compound & symmetry & system & functional & remark & lowest optical phonon frequency at Γ (imaginary shown as negative) [cm-1] \\
\hline
W3TaSi8 & C2/m & - & PET-OMAD-S (machine-learned potential) & - & 137.5 \\
C10H8I2N2Pt & C2/c & pressure: 4 GPa & rVV10 & - & 21.54 \\
PbZn4Cu5 & P4/mmm & - & PET-OMAD-S (machine-learned potential) & - & 35.63 \\
ordered CdS0.5Se0.25Te0.25 & P3m1 & - & DFT-LDA & - & 24.47 \\
Ti4TaC5 & I4/m & - & PET-OMAD-S (machine-learned potential) & - & 199.4 \\
ordered Zr2Zn0.5Cd0.5 & P4/nmm & - & PET-MAD-S 1.6 (machine-learned potential) & - & 37.28 \\
plutonium & Fddd & +3.6% (010) biaxial strain & GGA-PBEsol & - & 133.9 \\
Zn3Ta & P-6m2 & - & r²SCAN & - & 74.11 \\
ordered Cd0.5Hg0.25Zn0.25Se & Pm & - & MACE-MPA-0 (machine-learned potential) & - & 23.30 \\
Rh2CoAgAl4 & R-3m & - & GGA-PBEsol & - & 100.7 \\
PtPdNi3 & Imm2 & - & MACE-MPA-0 (machine-learned potential) & - & 93.53 \\
Pd4FeMn3 & P4/mmm & - & rVV10 & not the ground state & 66.32 \\
ScTe4 & P4/mcc & - & GGA-PBEsol & - & 53.88 \\
AlCu2Pt2Ti3 & Pmm2 & - & EAM (force field) & - & -39.02 \\
Ta8N & P42/mnm & - & GGA-PBEsol & - & 61.68 \\
Ni2Pt5Co2Mn & P2/m & - & GGA-PBEsol & - & 54.94 \\